DFT results

According to LDA, ordered Hg₀.₅Zn₀.₅C₂N₂Se₂ [P1, No. 1] has a calculated largest eigenvalue gap in the neighborhood of the Fermi level of 2.433 eV and a calculated energy gap between occupied and unoccupied states of 2.433 eV.